{"compound": "monoclinic Y₂NiZn", "space_group": "P2₁/m", "system": "+1.6% strain along the [001] axis, no transverse cell relaxation", "method": "mBEEF", "DOS near EF (about ±0.2 eV) [states/eV per atom]": 0.884}
{"compound": "V4SeTe7", "space_group": "P3m1", "system": "on the lattice of Mo4SeTe7", "method": "rev-vdW-DF2", "DOS near EF (about ±0.4 eV) [states/eV per atom]": 0.652, "DOS spin polarization near EF [%]": -8.97, "maximum spin magnetic moment on a single atom [μB]": 0.849}
{"compound": "NaMg2AlSeS3", "space_group": "Cm", "system": "+1% biaxial strain in the (010) plane", "method": "DFT-HSE06", "a-axis lattice constant [Å]": 8.587, "length of lattice vector b [Å]": 8.479, "lattice parameter c [Å]": 6.701, "crystal density [g cm⁻³]": 2.391, "average distance from each atom to its closest neighbor [Å]": 2.382, "minimum first-shell distance around Se [Å]": 2.385}
{"compound": "tetragonal CrSn₂O₆", "space_group": "P4₂/mnm", "system": "ε_[110] = -0.8%, uniaxial", "method": "DFT (LDA)", "magnetic moment [Bohr magnetons per atom]": 0.2}